{"compound": "Ni6Zn2Al", "space_group": "No. 189", "method": "r²SCAN", "nearest neighbours (Ni–Zn) [Å]": 2.39, "nearest neighbours (Ni–Al) [Å]": 2.40}
{"compound": "Hf3VC2As2", "space_group": "No. 156", "method": "r²SCAN", "nearest neighbours (V–C) [Å]": 2.21, "nearest neighbours (Hf–C) [Å]": 2.28, "nearest neighbours (V–As) [Å]": 2.55, "nearest neighbours (Hf–As) [Å]": 2.70}